DFT results

GeIn2O6Zn (space group R3), -2.4% uniaxial deformation along [0001], cell otherwise fixed
functional: vdW-DF-C09
theoretical band gap: 1.5 eV

ZrMo5 (space group Cmmm)
functional: DFT-LDA
density of states within about 0.2 eV of the Fermi level: 0.508 states/eV per atom